Within TM, orthorhombic Ba3SSe2 (Immm) is found to have a theoretical energy band gap of 1.99 eV.